1. 4H-SiC (P63mc) with P on 2.08% of the Si sites (1.0×10²¹ cm⁻³), periodic array of neutral dopants, site beside 4 C (quasi-cubic), at the undoped r2SCAN lattice, site symmetry 3m, no spin-orbit coupling: r2SCAN (remark: the same calculation in HSE06 missed its lab check; another form is close in energy, and other methods may prefer it) electron optical mass (pristine host, rigid-band model, same carrier concentration) 0.430 m_0, unscreened Drude plasma frequency of the pure host with equivalent rigid-band electron doping 1.80 eV